formula; symmetry; system; method; result
PrSCl; P4/nmm; -; PBEsol+SOC; "largest spin moment on one atom 1.881 μB; largest orbital moment on one atom, in size 1.525 μB"
MnPtSe3S; Pm; spins parallel; DFT (LDA); largest spin moment on one atom 2.568 μB